[ωB97M-V without VV10//ωB97X-D3(BJ)] gaseous AsFBr, name: bromofluoroarsenic: permanent dipole moment (PDM) = 1.89 D
[ωB97X-D3(BJ)] gaseous Nb(SiBrF2)Br4: electric dipole magnitude = 1.08 D
[scalar-relativistic r2SCAN] isolated system of one neutral germanium atom and one neutral silver atom, lowest electronic state found, positive when Ag carries the partial positive charge: dipole moment function μ(R) at R = 0.7 Å = -2.16 D, dipole moment function μ(R) at R = 0.8 Å = -1.71 D, dipole moment function μ(R) at R = 0.9 Å = -0.71 D, dipole moment function μ(R) at R = 1 Å = -1.30 D, dipole moment function μ(R) at R = 1.1 Å = -0.76 D, dipole moment function μ(R) at R = 1.2 Å = -0.37 D
[PBE0-D3(BJ)] gaseous MgCp(CF3): dipole moment of the molecule, μ = 3.93 D, energy of the highest occupied molecular orbital = -7.44 eV, calculated E_gap (HOMO-LUMO) = 6.73 eV, zero-point energy (ZPE) = 253.9 kJ/mol, absolute entropy at 298 K (standard state) = 416 J/(mol K), harmonic frequency of the strongest IR band = 1021 cm-1